With r2SCAN+rVV10, we obtain for C20H40CuN6O8 (space group P-1) a nearest neighbours (H–O) of 0.97 Å, a nearest neighbours (N–H) of 1.02 Å, a nearest neighbours (H–C) of 1.08 Å, a nearest neighbours (C–O) of 1.26 Å, a nearest neighbours (N–C) of 1.34 Å and a nearest neighbours (C–C) of 1.39 Å.

Calculations on Hf2N4ScY (space group Imma) with DFT (r2SCAN) yield a states at Fermi level with spin-orbit coupling of 0.21 per eV per atom and a cohesive energy with spin-orbit coupling of 6.93 eV/atom.

Calculations on AsCaOSc (space group Pmma) with r2SCAN shifted to the HSE06 gap yield a refractive index at long wavelengths of 3.35, an electronic permittivity of 11.2, a refractive index at 589 nm of 2.87, a birefringence at long wavelengths of 1.795, a birefringence at 589 nm of 0.928 and an onset of direct absorption at 1 per μm of 0.60 eV.

Calculations on CrS3Y (space group Pnma) with hybrid DFT (HSE06) yield a calculated band gap of 1.3 eV.